Q: What does HSE06 (partly with r2SCAN force constants) + T-matrix and Boltzmann transport give for interstitial Zn in wurtzite AlN (P63mc) (neutral, 1e20 defects/cm³, averaged over directions) (remark: the same calculation in r2SCAN missed its lab check)?
A: The κ_lat at 300 K with defect-induced IFC changes alone (defect mass set to zero) is 162 W/m·K.

Q: What does r2SCAN + T-matrix and Boltzmann transport give for H_N in wurtzite InN (P6_3mc) (charge +2, no free-carrier scattering, 1e20 defects/cm³, averaged over directions) (remark: this method missed its lab check on dopants that give free carriers; the defect's scattering is probably a little low; rough, as an atom is too loosely held to be harmonic)?
A: The lattice thermal conductivity (T = 300 K, boundary mean free path Λb = 20 nm) is 9.07 W/m·K, the lattice thermal conductivity (T = 300 K, boundary mean free path Λb = 100 nm) is 17.1 W/m·K and the lattice thermal conductivity (T = 300 K, boundary mean free path Λb = 1000 nm) is 25.5 W/m·K.

Q: What does r2SCAN + T-matrix and Boltzmann transport give for Au_Ga in monoclinic Ga2O3 (octahedral Ga site, charge +2, no free-carrier scattering, 1e20 defects/cm³, averaged over directions) (remark: this method missed its lab check on dopants that give free carriers; the defect's scattering is probably a little low)?
A: The lattice thermal conductivity (T = 300 K, boundary mean free path Λb = 20 nm) is 5.41 W/m·K, the lattice thermal conductivity (T = 300 K, boundary mean free path Λb = 100 nm) is 8.52 W/m·K and the lattice thermal conductivity (T = 300 K, boundary mean free path Λb = 1000 nm) is 12.8 W/m·K.

Task: estimate the HSE06 (partly with r2SCAN force constants) + T-matrix and Boltzmann transport result for Er_Si in zinc-blende Ge0.5Si0.5 (F-43m) (ordered model, charge +1, Er relaxed off the site, no free-carrier scattering) (remark: the same calculation in r2SCAN missed its lab check on dopants that give free carriers; rough, as it's largely extrapolated to long waves; rough, as its electronic state depends on the k-points; the real, disordered material conducts heat much less well).
Answer: phonon heat conductivity for 1 × 10²¹ defects per cubic centimeter at 300 K 8.38 W/m·K

Q: What does r2SCAN + T-matrix and Boltzmann transport give for Ti on Ga's site in zinc-blende GaAs (F-43m) (charge +1, no free-carrier scattering, 1e20 defects/cm³) (remark: this method missed its lab check on dopants that give free carriers; the defect's scattering is probably a little low)?
A: The lattice thermal conductivity at 300 K with defect scattering from force-constant changes only is 27.9 W/m·K.

Q: What does HSE06 (partly with r2SCAN force constants) + T-matrix and Boltzmann transport give for Zn_Al in corundum (Al2O3) (charge -1, no free-carrier scattering, 1e20 defects/cm³, averaged over directions) (remark: the same calculation in r2SCAN missed its lab check on dopants that give free carriers; the defect's scattering is probably a little low)?
A: The lattice thermal conductivity at 300 K with defect scattering from force-constant changes only is 34.5 W/m·K.

Task: estimate the r2SCAN + T-matrix and Boltzmann transport result for Ir_Ga in hexagonal GaN (charge +2, no free-carrier scattering, 1e20 defects/cm³, averaged over directions) (remark: this method missed its lab check on dopants that give free carriers).
Answer: lattice thermal conductivity κL at 300 K in the mass-only approximation for defect scattering 111 W/m·K

Q: What does r2SCAN + T-matrix and Boltzmann transport give for interstitial O in zinc-blende InP (F-43m) (neutral) (remark: this method missed its lab check; rough, as an atom is too loosely held to be harmonic)?
A: The lattice heat conductivity for 1 × 10¹⁷ defects per cubic centimetre at 300 K is 63.9 W/m·K, the κ_lat(300 K) at a defect concentration of 1×10¹⁸ cm⁻³ is 61.7 W/m·K, the lattice heat conductivity for 1 × 10¹⁹ defects per cubic centimeter at 300 K is 49.1 W/m·K, the lattice contribution to the thermal conductivity at 300 K with 1 × 10²⁰ defects per cm³ is 25.0 W/m·K and the phonon heat conductivity for 1 × 10²¹ defects per cubic centimeter at 300 K is 10.3 W/m·K.

Task: estimate the HSE06 (partly with r2SCAN force constants) + T-matrix and Boltzmann transport result for Pd on C's site in C (Fd-3m) (charge -1, 3 unpaired electrons, no free-carrier scattering) (remark: the same calculation in r2SCAN missed its lab check on dopants that give free carriers; leaves out scattering by the defect's spin or reorientation; rough, as it's largely extrapolated to long waves; from a small supercell, whose images affect the defect strongly).
Answer: phonon heat conductivity for 1 × 10²¹ defects per cubic centimeter at 300 K 132 W/m·K

Q: What does r2SCAN + T-matrix and Boltzmann transport give for Cu on Al's site in zinc-blende AlAs (F-43m) (charge -2, no free-carrier scattering, 1e20 defects/cm³) (remark: this method missed its lab check on dopants that give free carriers)?
A: The lattice thermal conductivity κL at 300 K in the mass-only approximation for defect scattering is 68.1 W/m·K.

Q: What does HSE06 (partly with r2SCAN force constants) + T-matrix and Boltzmann transport give for As_O in bixbyite In2O3 (Ia-3) (charge +1, As relaxed off the site, no free-carrier scattering, 1e20 defects/cm³) (remark: the same calculation in r2SCAN missed its lab check on dopants that give free carriers; the defect's scattering is probably a little low)?
A: The lattice thermal conductivity at 300 K with defect scattering from force-constant changes only is 9.93 W/m·K.

Task: estimate the r2SCAN + T-matrix and Boltzmann transport result for O_P in zinc-blende BP (F-43m) (charge +1, no free-carrier scattering, 1e20 defects/cm³) (remark: this method missed its lab check on dopants that give free carriers).
Answer: lattice thermal conductivity κL at 300 K in the mass-only approximation for defect scattering 390 W/m·K and lattice thermal conductivity at 300 K with defect scattering from force-constant changes only 197 W/m·K

Q: What does HSE06 (partly with r2SCAN force constants) + T-matrix and Boltzmann transport give for F_i in α-BeO (charge -1, no free-carrier scattering, 1e20 defects/cm³) (remark: the same calculation in r2SCAN missed its lab check on dopants that give free carriers; the defect's scattering is probably a little low)?
A: The lattice thermal conductivity perpendicular to the c axis at 300 K is 152 W/m·K and the lattice thermal conductivity along the c axis at 300 K is 148 W/m·K.

Q: What does HSE06 (partly with r2SCAN force constants) + T-matrix and Boltzmann transport give for Cd on C's site in 3C-SiC (F-43m) (charge +4, no free-carrier scattering, 1e20 defects/cm³) (remark: the same calculation in r2SCAN missed its lab check on dopants that give free carriers; from a small supercell, whose images affect the defect strongly; rough, as an atom is too loosely held to be harmonic)?
A: The lattice thermal conductivity κL at 300 K in the mass-only approximation for defect scattering is 203 W/m·K.

Task: estimate the PBEsol (partly with r2SCAN force constants) + T-matrix and Boltzmann transport result for Y_Ga in ZnInGaO4 (R3m) (ordered model, neutral, 1e20 defects/cm³, averaged over directions) (remark: the same calculation in r2SCAN missed its lab check; the real, disordered material conducts heat much less well).
Answer: lattice thermal conductivity κL at 300 K in the mass-only approximation for defect scattering 23.1 W/m·K and lattice thermal conductivity at 300 K with defect scattering from force-constant changes only 21.4 W/m·K

Task: estimate the PBEsol (partly with r2SCAN force constants) + T-matrix and Boltzmann transport result for H_O in monoclinic ZrO2 (P2_1/c) (threefold O site, charge +1, no free-carrier scattering, 1e20 defects/cm³, axes a < b < c) (remark: the same calculation in r2SCAN missed its lab check on dopants that give free carriers; the defect's scattering is probably a little low; the host's anharmonic force constants fit less well than usual).
Answer: lattice contribution to the thermal conductivity parallel to a at 300 K 9.87 W/m·K, lattice thermal conductivity along the b axis at 300 K 11.7 W/m·K and lattice thermal conductivity perpendicular to the ab plane at 300 K 8.79 W/m·K

Q: What does HSE06 (partly with r2SCAN force constants) + T-matrix and Boltzmann transport give for Br_Ge in α-Ge (charge +1, no free-carrier scattering) (remark: the same calculation in r2SCAN missed its lab check on dopants that give free carriers; rough, as its electronic state depends on the k-points; rough, as an atom is too loosely held to be harmonic)?
A: The lattice heat conductivity for 1 × 10¹⁷ defects per cubic centimetre at 300 K is 66.3 W/m·K, the κ_lat(300 K) at a defect concentration of 1×10¹⁸ cm⁻³ is 64.5 W/m·K, the lattice heat conductivity for 1 × 10¹⁹ defects per cubic centimeter at 300 K is 54.5 W/m·K, the lattice contribution to the thermal conductivity at 300 K with 1 × 10²⁰ defects per cm³ is 30.8 W/m·K and the phonon heat conductivity for 1 × 10²¹ defects per cubic centimeter at 300 K is 10.9 W/m·K.

Task: estimate the PBEsol (partly with r2SCAN force constants) + T-matrix and Boltzmann transport result for C_Sb in AlSb (F-43m) (charge -1, no free-carrier scattering, 1e20 defects/cm³) (remark: the same calculation in r2SCAN missed its lab check on dopants that give free carriers; the defect's scattering is probably a little low).
Answer: lattice thermal conductivity (T = 300 K, boundary mean free path Λb = 20 nm) 3.16 W/m·K, lattice thermal conductivity (T = 300 K, boundary mean free path Λb = 100 nm) 6.02 W/m·K and lattice thermal conductivity (T = 300 K, boundary mean free path Λb = 1000 nm) 12.0 W/m·K

Q: What does HSE06 (partly with r2SCAN force constants) + T-matrix and Boltzmann transport give for Zn on Ga's site in zinc-blende GaP (F-43m) (charge -1, no free-carrier scattering) (remark: the same calculation in r2SCAN missed its lab check on dopants that give free carriers; the defect's scattering is probably a little low)?
A: The lattice heat conductivity for 1 × 10¹⁷ defects per cubic centimetre at 300 K is 114 W/m·K, the κ_lat(300 K) at a defect concentration of 1×10¹⁸ cm⁻³ is 114 W/m·K, the lattice heat conductivity for 1 × 10¹⁹ defects per cubic centimeter at 300 K is 111 W/m·K, the lattice contribution to the thermal conductivity at 300 K with 1 × 10²⁰ defects per cm³ is 95.8 W/m·K and the phonon heat conductivity for 1 × 10²¹ defects per cubic centimeter at 300 K is 54.5 W/m·K.

Task: estimate the r2SCAN + T-matrix and Boltzmann transport result for Sc_Si in diamond cubic Si (Fd-3m) (charge -1, no free-carrier scattering) (remark: this method missed its lab check on dopants that give free carriers; its structure depends on the supercell's size).
Answer: lattice heat conductivity for 1 × 10¹⁷ defects per cubic centimetre at 300 K 164 W/m·K, κ_lat(300 K) at a defect concentration of 1×10¹⁸ cm⁻³ 157 W/m·K, lattice heat conductivity for 1 × 10¹⁹ defects per cubic centimeter at 300 K 125 W/m·K and lattice contribution to the thermal conductivity at 300 K with 1 × 10²⁰ defects per cm³ 65.1 W/m·K

Q: What does HSE06 (partly with r2SCAN force constants) + T-matrix and Boltzmann transport give for P_O in rock-salt MgO (neutral, 1 unpaired electron) (remark: the same calculation in r2SCAN missed its lab check; leaves out scattering by the defect's spin or reorientation; the change in the bonds probably reaches beyond the atoms calculated)?
A: The lattice heat conductivity for 1 × 10¹⁷ defects per cubic centimetre at 300 K is 54.8 W/m·K, the κ_lat(300 K) at a defect concentration of 1×10¹⁸ cm⁻³ is 54.4 W/m·K, the lattice heat conductivity for 1 × 10¹⁹ defects per cubic centimeter at 300 K is 50.6 W/m·K, the lattice contribution to the thermal conductivity at 300 K with 1 × 10²⁰ defects per cm³ is 34.8 W/m·K and the phonon heat conductivity for 1 × 10²¹ defects per cubic centimeter at 300 K is 14.1 W/m·K.

Task: estimate the PBEsol (partly with r2SCAN force constants) + T-matrix and Boltzmann transport result for Zn_Si in beta-Si3N4 (charge -2, no free-carrier scattering, averaged over directions) (remark: the same calculation in r2SCAN missed its lab check on dopants that give free carriers; the defect's scattering is probably a little low; may not be converged in the phonon mesh; rough, as it's largely extrapolated to long waves; this method makes the pure crystal's conductivity far too high).
Answer: phonon heat conductivity for 1 × 10²¹ defects per cubic centimeter at 300 K 25.2 W/m·K

Task: estimate the HSE06 (partly with r2SCAN force constants) + T-matrix and Boltzmann transport result for C_Sn in rutile SnO2 (P4_2/mnm) (neutral, C relaxed off the site, like an interstitial beside a vacancy, averaged over directions) (remark: the same calculation in r2SCAN missed its lab check).
Answer: lattice heat conductivity for 1 × 10¹⁷ defects per cubic centimetre at 300 K 47.6 W/m·K, κ_lat(300 K) at a defect concentration of 1×10¹⁸ cm⁻³ 46.9 W/m·K, lattice heat conductivity for 1 × 10¹⁹ defects per cubic centimeter at 300 K 41.3 W/m·K, lattice contribution to the thermal conductivity at 300 K with 1 × 10²⁰ defects per cm³ 23.8 W/m·K and phonon heat conductivity for 1 × 10²¹ defects per cubic centimeter at 300 K 8.57 W/m·K

Q: What does PBEsol (partly with r2SCAN force constants) + T-matrix and Boltzmann transport give for H_i in zincite (ZnO) (charge +1, no free-carrier scattering, averaged over directions) (remark: the same calculation in r2SCAN missed its lab check on dopants that give free carriers; the defect's scattering is probably a little low; rough, as an atom is too loosely held to be harmonic)?
A: The lattice heat conductivity for 1 × 10¹⁷ defects per cubic centimetre at 300 K is 46.3 W/m·K, the κ_lat(300 K) at a defect concentration of 1×10¹⁸ cm⁻³ is 45.6 W/m·K, the lattice heat conductivity for 1 × 10¹⁹ defects per cubic centimeter at 300 K is 41.0 W/m·K, the lattice contribution to the thermal conductivity at 300 K with 1 × 10²⁰ defects per cm³ is 27.6 W/m·K and the phonon heat conductivity for 1 × 10²¹ defects per cubic centimeter at 300 K is 11.7 W/m·K.